DFT results

Ba2Ga in C2/m by optB86b-vdW => net magnetic moment 0.00 μB/atom
K3Cu3Nb2Se8 in C2/c by r2SCAN+rVV10 => net magnetic moment 0.00 μB/atom
monoclinic LaVN3 in #14 by r²SCAN => net magnetic moment 0.00 μB/atom
orthorhombic Tm(SeO3)Cl in #62 by r2SCAN+rVV10 (remark: 4f moments left out) => net magnetic moment 0.00 μB/atom
orthorhombic Sc2Sn5 in #59 by r²SCAN => net magnetic moment 0.00 μB/atom
tetragonal LaMgAl3 in #119 by r²SCAN => net magnetic moment 0.00 μB/atom
orthorhombic InAsSe in #55 by r2SCAN+rVV10 => net magnetic moment 0.00 μB/atom
Dy2Se2S in Immm by r2SCAN+rVV10 (remark: 4f moments left out) => net magnetic moment 0.00 μB/atom
TlPb in P4/mmm by r²SCAN => net magnetic moment 0.00 μB/atom
cubic NaScRh2 in #225 by r²SCAN => net magnetic moment 0.00 μB/atom
orthorhombic Ba2Pd in #62 by r2SCAN+rVV10 => net magnetic moment 0.00 μB/atom
hexagonal CuSe by r²SCAN => net magnetic moment 0.00 μB/atom
monoclinic In5Te in #8 by r2SCAN+rVV10 => net magnetic moment 0.00 μB/atom
orthorhombic TiTe5 in #63 by r2SCAN+D4 => net magnetic moment 0.00 μB/atom
Sr3Y4O9 in R32 by r²SCAN => net magnetic moment 0.00 μB/atom
GdRuPO in P4/nmm by r²SCAN => net magnetic moment 0.00 μB/atom